| Crystal | Space group | Functional | Remark | Result |
|---|---|---|---|---|
| MgNi₃O₆ | C2/m | DFT (r2SCAN) | the magnetic order is undecided | maximum magnetic moment on an individual atom 0.87 Bohr magnetons; net magnetization 0.23 T; absolute value of the spin polarization at EF 100 %; energy advantage of parallel spin alignment over the best alternative arrangement 3 meV per magnetic atom |
| Mn₃Sb | I4/mmm | DFT (r2SCAN) | - | maximum magnetic moment on an individual atom 3.72 Bohr magnetons; net magnetization 0.00 T; absolute value of the spin polarization at EF 0.00 %; energy advantage of parallel spin alignment over the best alternative arrangement -85 meV per magnetic atom |
| VSiO₃ | R3̄ | r²SCAN+U | - | maximum magnetic moment on an individual atom 2.13 Bohr magnetons; net magnetization 0.00 T; energy advantage of parallel spin alignment over the best alternative arrangement -340 meV per magnetic atom |
| YMn2H6 | F-43m | DFT (r2SCAN) | - | maximum magnetic moment on an individual atom 4.17 Bohr magnetons; net magnetization 0.00 T; energy advantage of parallel spin alignment over the best alternative arrangement -26.4 meV per magnetic atom |